When LiNaLa2Sr2S2Se4 [Amm2, No. 38] is calculated with DFT (PBEsol) (remark: doubtful: the cell and its end members may not have kept one structure), the formation energy referenced to the Cmcm phases of SrLaNaSSe2 and SrLaLiSSe2 is 1.247 meV per atom.